First-principles data

At the HSE12s level, the (100) surface of ScRhPtIn in I-4m2 (12.8 Å film) (remark: doubtful: it includes the strain energy of another functional's geometry) shows a surface energy of 1.61 J/m².
According to HSE06, the (11-20) facet of ilmenite-type CaSnO3 (5.5 Å slab) has a surface energy of 1.14 J/m².
At the PET-OMat-S (machine-learned potential) level, the (11-20) facet of MoRu2Co in P-6m2, no. 187 (8.1 Å slab) shows a surface energy of 2.56 J/m².
At the r2SCAN level, the (001) facet of KTiPSe5 in C2/m, no. 12 (13.1 Å slab) shows a surface energy of 0.07 J/m².
At the vdW-DF2 level, the (110) facet of Ni2Ge3O8 in C2/m, no. 12 (4.9 Å slab) (remark: doubtful: it includes the strain energy of another functional's geometry) shows a surface energy of 1.18 J/m².
According to r²SCAN+rVV10, the (110) facet of WMo2Cr in P4mm, no. 99 (8.7 Å slab) has a surface energy of 3.49 J/m².
At the PBEsol level, the (100) facet of MgIrP in Pnma, no. 62 (6.4 Å slab) shows a surface energy of 1.34 J/m².
At the PET-OMAD-S (machine-learned potential) level, the (001) facet of ScHfZr2 in Pnma, no. 62 (12.8 Å slab) shows a surface energy of 1.78 J/m².